Calculated properties

Formula & Symmetry & System & Functional & Remark & Result & observed \\
\hline
HfBi₂ intermetallic & P4/nmm & - & HSE06 hybrid DFT & - & volume 26.8 Å³ per atom & - \\
Nb₂S (niobium sulfide) & P4/nmm & - & DFT-LDA & doubtful: it includes the strain energy of another functional's geometry & energy of formation -0.84 eV per atom & - \\
Zn₂SiGeP₄ & Pm & superlattice, 1/1 stacking & r2SCAN meta-GGA & - & density of states within about 0.4 eV of the Fermi level 0.112 states/eV per atom & - \\
CoPtCu intermetallic & C2/m & - & MACE-MPA-0 (machine-learned potential) & - & energy of formation -0.03 eV per atom & - \\
CrPt & P4/mmm & - & optB86b-vdW & - & density of states within about 0.4 eV of the Fermi level 1.198 states/eV per atom; spin polarisation near the Fermi level 24.90 %; largest spin moment on one atom 0.763 μB & CrPt (CuAu (L1_0) type, P4/mmm): ordered moment 2.24 μB (for Cr, 298 K, neutron diffraction) \\
MoWO₆ (molybdenum tungsten oxide) & P3 & superlattice, 1/1 stacking & DFT-LDA & - & hole mass (harmonic mean over directions) 8.085 m_e; shear modulus (Hill average) 73.31 GPa; Young's modulus (Hill average) 180.3 GPa; highest zone-centre vibration of the computed cell 999.7 cm⁻¹; Poisson's ratio (Hill average) 0.230; longitudinal speed of sound in a polycrystal 5.545 km/s & - \\
AgCuCaSr₃Sb₂ & Pmm2 & superlattice, 1/1 stacking & WC & doubtful: it includes the strain energy of another functional's geometry & energy of formation -0.62 eV per atom & - \\
BaCuBi intermetallic & P6₃/mmc & - & HSE06 hybrid DFT & - & computed band gap 0.25 eV & - \\